SiC (polytype 4H, dopant Al, dopant concentration 10^17.7/cm³, growth temp. 1800 °C, anion share 1)
functional: our DFT code (r2SCAN)
log10 of the p-type carrier density in 1/cm³: 17.24
log10 of the solubility limit in cm⁻³: 20.28
dopant chemical potential relative to saturation: -1.72 eV

as-grown Ge:Al (Al concentration 10^20.02 cm⁻³, growth at 700 °C)
functional: VASP (PBEsol with hybrid band edges)
log10 of the p-type carrier density in 1/cm³: 20.02
acceptor ionisation energy: 0.00694 eV
log₁₀ of the charge carried by compensating defects in e per cm³: 13.24
log10 of the solubility limit in cm⁻³: 20.23
dopant chemical potential relative to saturation: -0.115 eV

WP [P-6m2]
functional: PBEsol
formation energy: -0.50 eV/atom

ScTe$_2$ [P$\bar{3}$m1, No. 164]
functional: r2SCAN+D4
atomic volume: 30.5 Å3/atom

Au$_3$InBi [Pm, No. 6]
functional: r2SCAN+rVV10
atomic volume: 21.3 Å3/atom

SiBS$_3$ [P$\bar{3}$, No. 147]
functional: DD-r2SCANH
calculated band gap: 3.61 eV

gadolinium oxychloride (GdOCl) [P4/nmm, No. 129]
functional: r2SCAN
calculated minimum direct band gap: 4.44 eV

TlZr2BI2 [P-3m1]
functional: r2SCAN
crystal density: 6.94 g/cm^3
energy relative to the most stable decomposition products: 97 meV/atom
crystal binding energy relative to isolated atoms: 4.46 eV/atom
DOS at E$_F$: 0.44 per eV per atom